Calculated properties

Crystal, Space group, System, Functional, Strain energy [meV atom⁻¹], Average of the two in-plane principal stresses (tension taken as positive) [GPa]
full-Heusler MnCo2Ge, -, (001)-plane biaxial strain: -4.5%, PET-OMat-S (machine-learned potential), 30.80, -7.679
Be3ZnSeTe3, "Pm, monoclinic", (100)-plane biaxial strain: -2%, GFN1-xTB (tight binding), 10.12, -3.756